[DFT (r2SCAN)] rhombohedral MoRu3Si4 (No. 146): energy of formation = -0.5 eV per atom
[hybrid DFT (HSE06)] rhombohedral ZnAl4P4S (No. 160): complexity factor of the electrons in HSE06 = 3.5, electron mass in HSE06, in the lightest direction = 0.32 mₑ, electron mass in HSE06, in the heaviest direction = 0.53 mₑ, least vertical distance from the electrons' band to the next, near its edge, in HSE06 = 0.56 eV, assured complexity factor of the electrons in HSE06 = 3.5, assured density-of-states mass of the electrons in HSE06 = 0.85 mₑ
[r2SCAN, harmonic] TbScSe2 (R-3m): lowest optical phonon at Γ (negative if imaginary) by r2SCAN = 65 cm⁻¹, highest phonon at Γ without the LO shift by r2SCAN = 218 cm⁻¹, lowest phonon among the waves that double the cell (negative if imaginary) by r2SCAN = 35 cm⁻¹, most imaginary phonon (negative, or 0 if there is none) by r2SCAN = 0 cm⁻¹, top of the phonon spectrum by r2SCAN = 220 cm⁻¹, mean phonon frequency by r2SCAN = 136 cm⁻¹
[r2SCAN+rVV10] PaTe5 (Cmcm): volume = 35 Å³ per atom
[DFT (r2SCAN)] Cs2BeSnTe4 (C2/c): density = 4.67 g/cm³, energy above competing phases = 9 meV/atom, cohesive energy = 2.96 eV/atom
[DFT (r2SCAN)] rhombohedral CaInO2(02-21) slab (No. 166) (remark: perhaps lowered by a distortion): surface energy = 0.1 J/m²
[DFT (r2SCAN)] tetragonal PtSn2O6(110) slab (No. 136): surface energy = 1.4 J/m²
[Boltzmann equation in r2SCAN] Ag2In2Mo9S11 (C2/c), temperature: 300: mean width of the phonons, as a share of their frequency, in r2SCAN at 300 K = 10.6 %
[DFT (r2SCAN)] TeSe2 (P2/c): calculated band gap = 0.9 eV
[DFT (r2SCAN)] tetragonal HgZnSi2P4(102) slab (No. 82): surface energy = 0.9 J/m²
[r2SCANh] monoclinic GaAl3P2S3 (No. 4): calculated least direct gap = 3.80 eV, calculated band gap with spin-orbit coupling = 3.62 eV, density = 2.65 g/cm³, energy above competing phases = 28 meV/atom
[Meep, on r2SCAN with the gap of HSE06] orthorhombic FeGaN2 (No. 33): wire grid's extinction ratio at 193 nm = 29.6 dB, wire grid's transmittance at 193 nm = 27 %
[HSE06 with spin-orbit coupling where it matters, averaged at 300 K, over all directions] SrGa2N2 (R-3m): mean hole mass in HSE06 = 0.34 mₑ
[DFT (r2SCAN)] Mg2Cu3Al8Ge2 (I4/mmm): net moment = 0.0 μB per atom
[anisotropic Eliashberg theory in r2SCAN] trigonal Ti6O (No. 163): superconducting temperature by anisotropic Eliashberg theory in r2SCAN, with any correction for spin-orbit coupling = 1.6 K
[DFT (r2SCAN)] cubic Ta4Os2C (No. 227): net moment = 0.0 μB per atom
[full matrix elements in PBEsol, on HSE06's bands] 1T-SnSe2 (P-3m1), carriers: holes: hole mobility from full matrix elements = 30 cm²/(V s)
[DFT (r2SCAN)] rhombohedral BaW6O12 (No. 148): density = 9.92 g/cm³, energy above competing phases = 0 meV/atom, cohesive energy = 6.65 eV/atom
[phonons alone in r2SCAN, at 300 K] hexagonal MoZn2 (No. 194): mean free path of electrons at 300 K in r2SCAN = 4.0 nm
[DFT (r2SCAN)] spinel CdRh2O4: energy of formation = -1.1 eV per atom
[r2SCAN+rVV10] monoclinic Rb2SnTe4(11-1) slab (No. 14): ionization potential = 4.8 eV
[hybrid DFT (HSE06)] rhombohedral K7Th6F31 (No. 146): calculated band gap = 9.2 eV
[Boltzmann equation in PET-MAD, on a structure that the potential relaxed and DFT didn't] trigonal NaAgAl2O4 (No. 164), temperature: 300: mean lattice thermal conductivity at 300 K by the Boltzmann equation in a learned potential = 23.04 W/(m K), lattice thermal conductivity in its best direction at 300 K by the Boltzmann equation in a learned potential = 30.24 W/(m K), lattice thermal conductivity in its worst direction at 300 K by the Boltzmann equation in a learned potential = 8.65 W/(m K), ratio of the best direction's lattice thermal conductivity to the worst's at 300 K by the Boltzmann equation in a learned potential = 3.50, mean lattice thermal conductivity with one isotope of each element at 300 K by the Boltzmann equation in a learned potential = 23.67 W/(m K), mean width of the phonons, as a share of their frequency, at 300 K by the Boltzmann equation in a learned potential = 1.06 %
[DFT (r2SCAN)] triclinic Ag3Cu3P2S8 (No. 1): lattice thermal conductivity along c at 300 K by the Boltzmann equation in r2SCAN = 0.63 W/(m K)
[DFT (r2SCAN)] cubic Sr2AlRhO6 (No. 225): energy of formation = -2.4 eV per atom
[DFT (r2SCAN)] tetragonal Fe5Ni4Si18 (No. 139): volume = 13 Å³ per atom
[r2SCAN+rVV10] orthorhombic Li5Sc2TaSb16O32 (No. 21): density = 5.45 g/cm³, energy above competing phases = 25 meV/atom, cohesive energy = 4.75 eV/atom
[r2SCAN+rVV10] orthorhombic Ag2Ti2VO6(PO4) (No. 33): density = 4.38 g/cm³, energy above competing phases = 35 meV/atom, cohesive energy = 5.72 eV/atom
[r2SCAN, from the optical spectrum] cubic Sc3HfN4 (No. 221): plasma energy of the free electrons = 5.09 eV
[DFT (r2SCAN)] rhombohedral InZrSe3 (No. 148): shear modulus = 13 GPa, Young's modulus = 32 GPa
[DFT (r2SCAN)] tetragonal Zn6GeO8 (No. 111): energy of formation = -1.6 eV per atom
[DFT (r2SCAN)] monoclinic Li5Zn2Ni3In5O15 (No. 5): shear modulus = 76 GPa, Young's modulus = 194 GPa